We ran a mean-field microkinetic model on rev-vdW-DF2 (worse than guessing on published processes) on IrSi growth on Si-terminated IrSi(011) (unit cell with b < a < c) by thermal ALD with IrF6, SiCl4 and H2 dosed in that order (doses: 10 Pa for 2 s then 100 Pa for 10 s then 100 Pa for 10 s, with 5 s purges) (remark: this model missed its lab check; saturation is unsure, as dense layers rebuild the surface; no growth of IrSi; that may be false, as this functional puts deposition too far uphill) and found that its net Ir growth per cycle (100 °C) is 0.00 atoms/nm² and its net Si growth per cycle (100 °C) is 0.00 atoms/nm².
When thermal ALD of Ir on Ir(211) using CpIr(C2H4)2 and HCOOH (doses: 10 Pa for 2 s then 100 Pa for 10 s, with 5 s purges) is calculated with a mean-field microkinetic model on RPBE//rev-vdW-DF2 (worse than guessing on published processes) (remark: this model missed its lab check; every site acts as a step edge in the model; the precursor already loosens a ligand as it lands; the model has no sink for the precursor's carbon, so any that stays limits growth; no growth of Ir, with solid C favoured; that may be false, as this functional puts deposition too far uphill; not yet steady), the net Ir growth per cycle (100 °C) is 0.045 atoms/nm² and the net Ir growth per cycle (200 °C) is 0.037 atoms/nm².